Computed values

Calculations on CsO [Immm] (+2% uniaxial strain along [001]) with WC yield an electron effective mass of 0.58 m_e. Calculations on ScInO3 [P3m1] with GLLB-SC yield an electron effective mass of 0.41 m_e. Calculations on Cd7S6Se [R3m] (-1% equibiaxial strain in (0001)) with PW91 yield an electron effective mass of 0.11 m_e. With PBEsol, we obtain for Ti2SrBaO6 [Fm-3m] (-0.75% strain applied along the [111] axis) an electron effective mass of 0.56 m_e. With PBE, we obtain for Hf2SrBaO6 [P4/mmm] (+1% equibiaxial strain in (001)) an electron effective mass of 0.49 m_e. With LDA, we obtain for GaIn2P3 [Imm2] an electron effective mass of 0.07 m_e. With r2SCAN, we obtain for defect chalcopyrite Al2CdS4 [I-4] (+1.2% equibiaxial strain in (110)) an electron effective mass of 0.28 m_e. Calculations on PbTi2SnO6 [P4/mmm] (at 3 GPa) with PBEsol (remark: doubtful) yield an electron effective mass of 0.64 m_e. With PBEsol, we obtain for ordered Mg0.5Zn0.5Te [P3m1] (+1.2% equibiaxial strain in (0001)) an electron effective mass of 0.12 m_e. With vdW-DF-C09, we obtain for Al2GaB3N6 [Cm] (-0.75% strain applied along the [010] axis) an electron effective mass of 0.55 m_e. With r2SCAN+rVV10, we obtain for TiSiC2 [R3m] an electron effective mass of 0.73 m_e. With WC, we obtain for NbLiS3 [R-3] (+0.75% strain applied along the [1-100] axis) (remark: doubtful) an electron effective mass of 0.84 m_e.